First-principles data

Zr₂PdMn₃Al₂ (P3m1) / SevenNet-0 (machine-learned potential) / volume: 15.9 Å³ per atom
C52H32N6 (P-1) / DD-RSH-CAM / calculated smallest direct gap: 3.628 eV
Li₆TaBiO₈ (Fmm2), -1% uniaxial deformation along [010] / PET-OMat-S+D3(BJ) (machine-learned potential) / volume: 9.6 Å³ per atom
C6H5ClN2 (P-1) / PET-OMat-S+D3(BJ) (machine-learned potential) (remark: without LO-TO splitting) / highest zone-center phonon: 3166 cm⁻¹
Ca₂NiZn₂ (Immm) / PBEsol / volume: 20.5 Å³ per atom
Pt₂Zn₄GaSi (P-6m2) / PBEsol / volume: 15.1 Å³ per atom
WFe4 (I4/m) / PBEsol (remark: doubtful) / bulk modulus: 313 GPa
Co₆InSb (P4/mmm) / PBEsol+DMFT / largest lasting moment of a d shell in the paramagnet: 1.282 μB / largest instantaneous moment of a d shell: 1.732 μB / mass enhancement of the quasiparticles: 3.470
TaSn₂S₆ (R-3) / HSE06 (remark: doubtful: it includes the strain energy of another functional's geometry) / formation energy: -0.61 eV per atom
NbGa2O4 (Imma) / r2SCAN / formation energy: -1.84 eV per atom
Fe2In3 (P-3m1) / HSE06 (remark: doubtful: it includes the strain energy of another functional's geometry) / formation energy: 0.16 eV per atom
W2Ru5Cu (Amm2) / vdW-DF3-opt2 / density of states within about 0.2 eV of the Fermi level: 0.810 states/eV per atom